When the (10-11) Co2AuSn4 surface (R-3m) (10.7 Å thin film) is calculated with SCAN+rVV10 (remark: doubtful: it includes the strain energy of another functional's geometry), the surface energy is 1.17 J/m2.
We ran PET-OMat-S+D3(BJ) (machine-learned potential) on VSeSN3Cl2 (P-1) and found that its volume is 18.6 Å³/atom.